[r²SCAN] K3NaTc2O8 in C2/m: electron mass parallel to the b-axis = 2.8 m_e, electron effective mass me* along the a direction = 15 m_e
[r²SCAN+rVV10] C14H13N5OZn in P-1: me* (10° from [10−1]) = 1.5 m_e, me* at 13° from the (010) plane normal = 3.5 m_e, effective electron mass at 22° to the a* axis = 11 m_e
[r²SCAN] SrCaZn2As3 in C2/m: electron mass parallel to the b-axis = 0.21 m_e, electron mass 2° off the ab-plane normal = 0.27 m_e, electron effective mass at 2° from the a axis = 1.3 m_e
[r²SCAN] Cu2C2N3H2Br2 in C2/c: electron mass 20° off the ab-plane normal = 8.7 m_e, electron mass parallel to the b-axis = 23 m_e, effective mass of electrons in the [10−1] direction = 26 m_e